DFT results

According to PBEsol (partly with r2SCAN force constants) + T-matrix and Boltzmann transport, Au on C's site in 4H-SiC (space group P63mc) (4H polytype, hexagonal (h) C site, charge +1, no free-carrier scattering, 1e20 defects/cm³) (remark: the same calculation in r2SCAN missed its lab check on dopants that give free carriers; the defect's scattering is probably a little low; from a small supercell, whose images affect the defect strongly) has a lattice thermal conductivity perpendicular to the c axis at 300 K of 83.8 W/m-K and a κ_L ∥ c at 300 K of 77.7 W/m-K.